Simulation summary

Mg5Ga2 in Ibam / DFT (r2SCAN) / bare intraband plasma frequency ħω_p 5.11 eV / minimum unscreened plasma energy over polarizations 4.99 eV / lowest-energy plasmon 12.50 eV / plasmonic figure of merit −ε′/ε″ at 633 nm 0.65 / opaque-surface solar absorptance α$_{sol}$ 28 % / daylight transmission at 10 nm thickness 11 %
Cu2GeTeSe2 in Imm2 / DFT (r2SCAN) / Re(ε) at 633 nm 8.4 / imaginary part of the relative permittivity at 633 nm 6.0
La6Bi3SbSe2 in C2/m / r2SCAN+rVV10 / elastic constant C$_{44}$ 50.9 GPa / elastic constant C$_{55}$ 50.9 GPa / elastic constant C$_{66}$ 35.1 GPa / elastic constant C$_{15}$ -21.0 GPa / elastic constant C$_{25}$ 20.7 GPa / elastic constant C$_{35}$ 0.2 GPa
C₇H₅AgN₂ in P2₁/c / r2SCAN + spin-orbit coupling / spin-splitting energy ΔE (VB) 0.00 meV / valence-band spin-splitting coefficient α 0.00 eV Å / conduction-band spin splitting Δ$_c$ 0.00 meV / conduction band spin splitting parameter α$_c$ 0.00 eV Å
As$_4$Pd$_3$SnSr$_2$ in P$\bar{4}$m2, No. 115, 119Sn Mössbauer spectrum / DFT (r2SCAN) / Sn isomer shift relative to CaSnO$_3$ or SnO$_2$ 2.42 mm/s / electric quadrupole splitting at the tin nucleus 0.98 mm/s / EFG tensor eigenvalue V$_{zz}$ for Sn -11.8 ×10²¹ V/m² / η of the EFG at Sn 0.00
PaPtRbSe$_3$ in Cmcm, No. 63 / r2SCAN+rVV10 / mean Bader atomic volume of rubidium 26.4 Å^3 / mean Bader atomic volume of platinum 22.9 Å^3 / mean Bader atomic volume of protactinium 19.5 Å^3 / mean Bader atomic volume of selenium 30.3 Å^3
SrAuScS3 in Pnma / DFT (r2SCAN) / E$_{form}$ -1.68 eV per atom
Mg$_3$Rh$_2$Sn$_2$ in R$\bar{3}$m, No. 166 / DFT (r2SCAN) / interband contribution to ε$_2$ at 3 eV 9.6 / interband contribution to ε$_2$ at 5 eV 8.9